Calculated properties

compound  space group  case  method  remark  result  experimental value
ZnSiS3  -  sheet, on the lattice of CdSiS3  LDA  -  total density of states (TDOS) at EF 0.225 states/eV per atom  -
PbGe  F-43m  on the lattice of SnGe  PBE  -  total density of states (TDOS) at EF 0.113 states/eV per atom  -
HfCoPtSi2  I-4m2  -  PBE  -  total density of states (TDOS) at EF 0.571 states/eV per atom  -
PtAu3Bi2Sn2  P3m1  at 1 GPa  PBE  -  total density of states (TDOS) at EF 0.436 states/eV per atom  -
Re2S3Se  P3m1, no. 156  -  LDA (VWN)  -  total density of states (TDOS) at EF 0.948 states/eV per atom; largest single-site spin moment (m_max) 0.000 Bohr magnetons  -
GeBiGaSe4  I-4m2  -  r²SCAN  -  total density of states (TDOS) at EF 0.217 states/eV per atom  -
Al  -  -  TPSS  -  total density of states (TDOS) at EF 0.411 states/eV per atom; Fermi-surface average of vF 14.14 10⁵ m/s; shear modulus (VRH average) 34.62 GPa; isotropic Young's modulus in the Voigt–Reuss–Hill (VRH) scheme 91.70 GPa; elastic stiffness coefficient c11 125.4 GPa; elastic stiffness coefficient c12 67.79 GPa  shear modulus = 26 GPa (fcc), Young's modulus = 69 GPa (293 K), C11 = 106.8 GPa (fcc, single crystal), C12 = 62 GPa (fcc, single crystal, 298 K)
PtNiGe2  Pmn21, no. 31  -  SCAN  -  total density of states (TDOS) at EF 0.307 states/eV per atom  -
Cs2CrCl4  I4/mmm, no. 139  +2% biaxial strain in the (001) plane  SCAN  -  total density of states (TDOS) at EF 0.099 states/eV per atom; spin polarization ratio near the Fermi energy 100 %; largest single-site spin moment (m_max) 3.780 Bohr magnetons  -
La2RuAlO6  P4/mmm, no. 123  -  r²SCAN  -  total density of states (TDOS) at EF 0.156 states/eV per atom; spin polarization ratio near the Fermi energy -99.10 %; largest single-site spin moment (m_max) 0.578 Bohr magnetons  -
TaZrSi2  R-3m, no. 166  +2% biaxial strain in the (0001) plane  PBEsol  -  total density of states (TDOS) at EF 0.553 states/eV per atom; strain-induced change in total energy 4.292 meV/atom; mean in-plane stress σ∥ (positive = tensile) 2.023 GPa  -
TiN  -  at 9 GPa  MS2  -  total density of states (TDOS) at EF 0.395 states/eV per atom; Fermi-surface average of vF 7.552 10⁵ m/s; shear modulus (VRH average) 220.9 GPa; isotropic Young's modulus in the Voigt–Reuss–Hill (VRH) scheme 546.6 GPa; elastic stiffness coefficient c11 753.8 GPa; elastic stiffness coefficient c12 143.6 GPa  TiN (Fm-3m) at ambient pressure: Young's modulus = 340 GPa; TiN (cubic, Fm-3m) at ambient pressure: shear modulus = 192 GPa, C11 = 625 GPa, C12 = 171 GPa
CsK4  C2/m, no. 12  -  r²SCAN  doubtful  total density of states (TDOS) at EF 0.712 states/eV per atom  -
PO2  Fm-3m, no. 225  -  PBE  -  total density of states (TDOS) at EF 0.390 states/eV per atom; Fermi-surface average of vF 4.743 10⁵ m/s  -
Ni2PdSn  Fm-3m, no. 225  on the lattice of Ni2AuSn  PBE  -  total density of states (TDOS) at EF 0.663 states/eV per atom; Fermi-surface average of vF 5.275 10⁵ m/s; elastic stiffness coefficient c11 115.4 GPa; elastic stiffness coefficient c12 125.9 GPa; elastic stiffness coefficient c44 67.06 GPa  -
Mn2FePd  P4/mmm  -  PBE  -  total density of states (TDOS) at EF 0.695 states/eV per atom; Fermi-surface average of vF 2.828 10⁵ m/s; spin polarization ratio near the Fermi energy 48.00 %; largest single-site spin moment (m_max) 3.158 Bohr magnetons  -
SnCuO2  P4mm, no. 99  -  SCAN  doubtful  total density of states (TDOS) at EF 0.363 states/eV per atom; Fermi-surface average of vF 3.859 10⁵ m/s  -
Pb2BiTaO6  P4/mmm, no. 123  -  r²SCAN  -  total density of states (TDOS) at EF 0.171 states/eV per atom  -
B2NSb  P3m1, no. 156  on the lattice of B2NAs  PBE  -  total density of states (TDOS) at EF 0.254 states/eV per atom  -
Pb2ZrTaO6  Fm-3m, no. 225  on the lattice of Pb2TaTiO6  LDA  -  total density of states (TDOS) at EF 0.380 states/eV per atom  -
CrReO6  P4/mmm  at 2.5 GPa  PBEsol  -  total density of states (TDOS) at EF 0.298 states/eV per atom  -
TlInNP  R3m  at 1.5 GPa  PBEsol  -  total density of states (TDOS) at EF 0.192 states/eV per atom  -
Si2CGe  P-4m2, no. 115  -  PBE  -  total density of states (TDOS) at EF 0.134 states/eV per atom  -
TiSnSe4  P2/m, no. 10  -  PBE  -  total density of states (TDOS) at EF 0.319 states/eV per atom  -